First-principles data

vdW-DF gives Ga$_3$P$_2$Bi in P3m1, no. 156 an average volume per atom of 26.6 Å3/atom.
r2SCAN meta-GGA gives Ba$_2$Ag$_5$BiSe$_3$S$_3$ in Cm, no. 8 an average volume per atom of 25.0 Å3/atom.
r2SCAN+SOC predicts that TaRh in Pnma, no. 62 has an average volume per atom of 15.9 Å3/atom.
PBEsol+D3 predicts that Ag$_2$CdPbS$_2$Se$_2$ in Fmm2, no. 42 (+3.6% shear, axes [100] and [010]) has a density of states within about 0.2 eV of the Fermi energy of 0.166 states/eV per atom.